ilmenite CdSnO$_3$ (R$\bar{3}$, rhombohedral), +0.75% [11$\bar{2}$0] uniaxial strain by r2SCAN => strain energy per atom 0.407 meV/atom, uniaxial tensile stress (negative in compression) 1.345 GPa
Sn6SiO8 (F-43m), at 2.5 GPa by PBEsol (remark: without LO-TO splitting) => highest optical phonon frequency at Γ 856 1/cm